First-principles data

## CaCuO2 in P4/mmm, +0.75% uniaxial strain along [110]
r2SCAN results
atomic volume: 11.7 Å3/atom

## double perovskite Sr2AlTaO6 in Fm-3m, +1.2% uniaxial strain along [001]
r2SCAN results
strain energy per atom: 1.306 meV per atom
uniaxial stress (+ tensile, − compressive): 2.899 GPa

## ZrHfSn in P4/nmm
r2SCAN results
atomic volume: 22.7 Å3/atom

## BaAl2Te4 in Cccm
r2SCAN results
D_calc: 4.593 g/cm³
average nearest-neighbor distance ⟨dNN⟩: 2.771 Å
unit-cell edge length a: 6.753 Å
b-axis lattice constant: 12.24 Å
lattice constant c: 12.28 Å
mean bond length between the Te site and its 2 nearest neighbours: 2.637 Å

## Sr₂NaSbO in No. 123
LDA results
mh* (harmonic average over directions): 0.124 m0

## Ga4NPAs2 in P-42m
LDA results
atomic volume: 18.4 Å3/atom

## dreyerite (VBiO₄), +3% uniaxial strain along [001]
r2SCAN results
average transverse strain: -1.024 %

## Sn₃S₅Se in No. 157, +1.5% biaxial strain in the (0001) plane, other dimensions held
rVV10 results
minimum optical phonon frequency ω_min at the Γ point (imaginary modes negative): 61.86 1/cm

## Ni₂Nb₃Ta in No. 38, -2.4% biaxial strain in the (100) plane
r2SCAN results
minimum optical phonon frequency ω_min at the Γ point (imaginary modes negative): 118.1 1/cm

## B₅PAs₃Sb in No. 160
HSE06 results
computed Eg: 1.13 eV

## SnGeO₂ in No. 7
BEEF-vdW results
atomic volume: 20.6 Å3/atom

## CoV₃Hf₂ in No. 166, +2% uniaxial strain along [11-20]
HSE06 results
computed Eg: 0.00 eV

## MgIn2SnN4 in I-42m, on the lattice of MgGa2SnN4
GW (G₀W₀@r2SCAN) results
computed Eg: 1.91 eV

## TaTl₂AgO₄ in No. 8
LDA results
electron band mass: 0.69 m0

## BSH in P21/m, on the lattice of BSF
HSE06+D3 results
computed smallest direct gap: 4.591 eV

## LiCuInAlS4 in I-4
PBEsol results
computed Eg: 1.46 eV

## Mg₂SeTe in No. 156
QSGW results
computed smallest direct gap: 3.729 eV

## Zn₃Cd₂S₄Se in No. 160
r2SCAN results
minimum optical phonon frequency ω_min at the Γ point (imaginary modes negative): 31.84 1/cm
direction-averaged lattice contribution to the thermal conductivity at room temperature: 6.787 W/(m K)
lattice contribution to the thermal conductivity normal to the c axis at room temperature: 7.886 W/(m K)
average lattice thermal conductivity of the isotopically pure crystal at room temperature: 6.978 W/(m K)

## beta-SrGeP₂O₈
RS-DDH results
computed Eg: 8.24 eV

## CaSrBa₂S₄ in No. 10
PBEsol results
computed Eg: 1.98 eV

## Ga₂Ir₂Gd in No. 139, -2% uniaxial strain along [001]
HSE06 results
density of states within about 0.2 eV of the Fermi energy: 0.374 states/eV per atom
spin polarization P close to the Fermi level: -14.49 %
largest on-site spin moment: 7.148 Bohr magnetons
strain energy per atom: 3.841 meV per atom
uniaxial stress (+ tensile, − compressive): -3.316 GPa

## Sc₃K₃SeS₂Te₃ in No. 8
PBEsol results
formation energy: -1.48 eV atom⁻¹

## In₃N₂As in No. 156
OFR2 results
atomic volume: 19.1 Å3/atom

## CsNO₃ in No. 59
evGW0@r2SCAN results
computed Eg: 7.88 eV

## TiAg₂BaF₈ in No. 10, at 4 GPa
HSE06+BSE results
Eb (lowest direct exciton): 1.318 eV
EX (lowest bright state): 2.367 eV

## In5Al3As8 in Cm
PBEsol results
atomic volume: 26.0 Å3/atom

## Ga₂TiMg in No. 123
LDA results
density of states within about 0.2 eV of the Fermi energy: 0.383 states/eV per atom
mean carrier speed at the Fermi energy: 5.195 10⁵ m/s

## half-Heusler TiCoAs in F-43m
optB88-vdW results
remark: without LO-TO splitting
highest optical phonon frequency at Γ: 276 1/cm

## AlIn₂P₂As in No. 119
PBEsol results
remark: doubtful
static dielectric constant ε0: 13.9

## AgRb₂CsF₄ in No. 44
r2SCAN results
electron band mass: 0.67 m0

## PdIr7Si4 in I-42m
HSE06 results
elastic stiffness coefficient c33: 521.3 GPa
elastic stiffness coefficient c44: 35.52 GPa
Poisson's ratio (Voigt–Reuss–Hill average): 0.378
polycrystalline longitudinal elastic wave velocity vl: 4.960 km s⁻¹
transverse sound velocity vt of the polycrystalline aggregate: 2.199 km s⁻¹
elastic Debye temperature θD: 302.2 K

## NiPrB₂ in No. 38
PBEsol+SOC results
magnetization M: 0.00 Bohr magnetons per atom